Calculated properties

| Formula | System | Method | Remark | Result |
|---|---|---|---|---|
| amorphous InGaZnO4 | Zn atom (bonded to 4 O; 3.40 Å from the defect) at an O vacancy holding two H (charge +2; as one H on metal and a hydroxyl; the missing O was bonded to 2 Ga and 1 Zn; nearest metals Ga at 1.8 Å, Ga at 1.9 Å, Zn at 2.5 Å, Zn at 3.9 Å and Ga at 3.9 Å) | DFT (r2SCAN) | not checked against measurements; a learned potential made the glass; without the cell's charged background, about 0.2 eV higher per unit of positive charge; with the core hole its sign may differ | initial-state Zn 1s binding energy relative to the average for zinc in the defect-free film 0.01 eV; defect-induced initial-state shift in the Zn 1s binding energy of the same atom 0.12 eV |
| a-InGaZnO (In:Ga:Zn = 1:3:6) | Zn atom (bonded to 5 O; 2.42 Å from the defect) at interstitial H (charge +1; as a hydroxyl; nearest metals Zn at 2.4 Å, Zn at 2.5 Å, Zn at 2.7 Å, Ga at 2.9 Å and In at 2.9 Å) | DFT (r2SCAN) | not checked against measurements; a learned potential made the glass; without the cell's charged background, about 0.2 eV higher per unit of positive charge; with the core hole its sign may differ | initial-state Zn 1s binding energy relative to the average for zinc in the defect-free film -0.15 eV; defect-induced initial-state shift in the Zn 1s binding energy of the same atom 0.43 eV |
| a-InGaZnO (In:Ga:Zn = 1:1:2) | Zn atom (bonded to 4 O; 3.64 Å from the defect) at an O vacancy holding two H (charge 0; as two H on metals; the missing O was bonded to 1 In, 1 Ga and 2 Zn; nearest metals In at 1.9 Å, Zn at 2.4 Å, Zn at 2.4 Å, Ga at 2.7 Å and Zn at 3.4 Å) | DFT (r2SCAN) | not checked against measurements; a learned potential made the glass; includes a lasting rearrangement of the glass; with the core hole its sign may differ | initial-state Zn 1s binding energy relative to the average for zinc in the defect-free film -0.21 eV; defect-induced initial-state shift in the Zn 1s binding energy of the same atom -0.13 eV |
| a-InZnO (In:Zn = 1:3) | Zn atom (bonded to 4 O; 2.54 Å from the defect) at interstitial H (charge -1; as a hydroxyl; nearest metals Zn at 2.3 Å, Zn at 2.4 Å, Zn at 2.5 Å, Zn at 2.7 Å and Zn at 2.9 Å) | DFT (r2SCAN) | not checked against measurements; a learned potential made the glass; it may ionize in a larger cell; metals trap two of the electrons, and in HSE06 such forms are almost never as stable as charge +1; includes a lasting rearrangement of the glass; without the cell's charged background, about 0.2 eV higher per unit of positive charge; with the core hole its sign may differ | initial-state Zn 1s binding energy relative to the average for zinc in the defect-free film 0.03 eV; defect-induced initial-state shift in the Zn 1s binding energy of the same atom 0.16 eV |
| a-GaZnO (Ga:Zn = 1:5) | Zn atom (bonded to 4 O; 3.69 Å from the defect) at an O vacancy (charge +2; the missing O was bonded to 1 Ga and 3 Zn; nearest metals Zn at 2.1 Å, Zn at 2.2 Å, Zn at 2.3 Å, Ga at 2.4 Å and Zn at 3.5 Å) | DFT (r2SCAN) | not checked against measurements; a learned potential made the glass; includes a lasting rearrangement of the glass; without the cell's charged background, about 0.2 eV higher per unit of positive charge; with the core hole its sign may differ | initial-state Zn 1s binding energy relative to the average for zinc in the defect-free film 0.53 eV; defect-induced initial-state shift in the Zn 1s binding energy of the same atom -0.27 eV |
| a-InZnO (In:Zn = 1:5) | Zn atom (bonded to 4 O; 3.89 Å from the defect) at an O vacancy holding one H (charge +1; as H on metal; the missing O was bonded to 4 Zn; nearest metals Zn at 2.0 Å, Zn at 2.1 Å, Zn at 2.2 Å, Zn at 2.6 Å and Zn at 3.6 Å) | DFT (r2SCAN) | not checked against measurements; a learned potential made the glass; includes a lasting rearrangement of the glass; without the cell's charged background, about 0.2 eV higher per unit of positive charge; with the core hole its sign may differ | initial-state Zn 1s binding energy relative to the average for zinc in the defect-free film 0.13 eV; defect-induced initial-state shift in the Zn 1s binding energy of the same atom -0.06 eV |
| a-InGaZnO (In:Ga:Zn = 4:2:3) | Zn atom (bonded to 4 O; 2.10 Å from the defect) at an O vacancy (charge +2; the missing O was bonded to 1 In, 1 Ga and 2 Zn; nearest metals Zn at 2.1 Å, In at 2.5 Å, Ga at 2.6 Å, Zn at 2.7 Å and Zn at 3.5 Å) | DFT (r2SCAN) | not checked against measurements; a learned potential made the glass; includes a lasting rearrangement of the glass; without the cell's charged background, about 0.2 eV higher per unit of positive charge; with the core hole its sign may differ | initial-state Zn 1s binding energy relative to the average for zinc in the defect-free film 0.40 eV; defect-induced initial-state shift in the Zn 1s binding energy of the same atom -0.12 eV |
| a-InGaZnO (In:Ga:Zn = 2:1:1) | Zn atom (neighbours O at 1.84, 1.89 and 1.96 Å; nearest metal Ga at 3.03 Å), no defects, quench #6 | DFT (r2SCAN) | not checked against measurements; a learned potential made the glass | initial-state Zn 1s binding energy relative to the average for zinc in the defect-free film 0.46 eV |